Calculated properties

## ordered CdBr0.75Cl1.25 in R3m
HSEsol results
calculated least direct gap: 4.33 eV
density: 4.34 g/cm³
energy above competing phases: 2 meV/atom

## Hf3GeO8 in Pca21
r2SCAN, on the structure from HSE06 results
electronic permittivity in r2SCAN: 4.56

## germanane (germanium monohydride) in P-3m1
hybrid DFT (HSE06) results
calculated least direct gap: 1.75 eV

## Cs2CuGaCl6 in Imm2
r2SCAN+rVV10 results
net magnetic moment: 0.00 μB per atom